Simulation summary

With r2SCAN, we obtain for a Ga atom (bonded to 5 O; to 4 O without the defect; 2.53 Å from the defect) at interstitial H (charge -1; as a hydroxyl; nearest metals Zn at 2.4 Å, Ga at 2.5 Å, Zn at 2.6 Å, Ga at 2.6 Å and In at 3.1 Å) in a-InGaZnO (In:Ga:Zn = 1:4:1) (remark: such values missed their lab check; a learned potential made the glass; metals trap two of the electrons, and in HSE06 such forms are almost never as stable as charge +1; includes a lasting rearrangement of the glass) a quadrupole coupling C_Q of ⁷¹Ga of 14.9 MHz and a field-gradient asymmetry η of 0.76. With LAK on r2SCAN geometries, we obtain for a Ga atom (bonded to 5 O; 3.54 Å from the defect) at an O vacancy holding one H (charge -1; as H on metal; the missing O was bonded to 3 Ga; nearest metals Ga at 1.4 Å, Ga at 1.9 Å, Ga at 2.0 Å, Ga at 3.2 Å and Ga at 3.5 Å) in amorphous oxide of In and Ga in the atomic ratio 1:5 (remark: such values missed their lab check; a learned potential made the glass; metals trap two of the electrons, and in HSE06 such forms are almost never as stable as charge +1) a quadrupole coupling C_Q of ⁷¹Ga of 23.1 MHz. With HSE06 on r2SCAN geometries, we obtain for a Ga atom (bonded to 5 O; 2.08 Å from the defect) at an O vacancy with one H 3.9 Å away (charge -1; as H on metal; the missing O was bonded to 2 Ga and 2 Zn; the metals nearest to the vacant site are Ga at 1.4 Å, Ga at 1.7 Å, Ga at 2.1 Å, Ga at 3.0 Å and Ga at 3.6 Å) in amorphous oxide of Ga and Zn in the atomic ratio 5:1 (remark: such values missed their lab check; a learned potential made the glass; metals trap two of the electrons) a quadrupole coupling C_Q of ⁷¹Ga of -20.0 MHz. Calculations on a Ga atom (bonded to 5 O; 3.57 Å from the defect) at an O vacancy with one H 3.0 Å away (charge -1; as H on metal; the missing O was bonded to 3 Ga; the metals nearest to the vacant site are Ga at 1.5 Å, Ga at 1.8 Å, Ga at 2.3 Å, Ga at 3.2 Å and Ga at 3.5 Å) in amorphous Ga2O3 with HSE06 on r2SCAN geometries (remark: such values missed their lab check; a learned potential made the glass; metals trap two of the electrons) yield a quadrupole coupling C_Q of ⁷¹Ga of -10.9 MHz. Calculations on a Ga atom (bonded to 4 O; 3.60 Å from the defect) at interstitial H (charge +1; as a hydroxyl; nearest metals Ga at 2.4 Å, Ga at 2.6 Å, In at 2.7 Å, Ga at 2.8 Å and Ga at 3.0 Å) in amorphous In-Ga-Zn oxide (In:Ga:Zn = 2:3:1) with r2SCAN (remark: such values missed their lab check; a learned potential made the glass) yield a quadrupole coupling C_Q of ⁷¹Ga of 11.7 MHz and a field-gradient asymmetry η of 0.80. Calculations on a Ga atom (bonded to 4 O; 3.84 Å from the defect) at interstitial H (charge -1; as H on metal; nearest metals Zn at 1.6 Å, Zn at 2.2 Å, Zn at 2.4 Å, Zn at 2.8 Å and Ga at 2.8 Å) in amorphous oxide of Ga and Zn in the atomic ratio 1:1 with r2SCAN (remark: such values missed their lab check; a learned potential made the glass; usually not the lowest form at this charge; includes a lasting rearrangement of the glass) yield a quadrupole coupling C_Q of ⁷¹Ga of -10.5 MHz and a field-gradient asymmetry η of 0.47. Calculations on a Ga atom (with a share of the trapped electrons; neighbours O at 1.85, 1.88 and 1.90 Å; nearest metal Zn at 2.49 Å; 4.39 Å from the defect) at interstitial H (charge -1; as a hydroxyl; nearest metals Ga at 2.3 Å, Zn at 2.4 Å, Ga at 2.5 Å, Ga at 2.5 Å and Zn at 2.7 Å) in amorphous oxide of Ga and Zn in the atomic ratio 2:1 with HSE06 on r2SCAN geometries (remark: such values missed their lab check; a learned potential made the glass; metals trap two of the electrons; includes a lasting rearrangement of the glass) yield a quadrupole coupling C_Q of ⁷¹Ga of -12.9 MHz and a field-gradient asymmetry η of 0.75.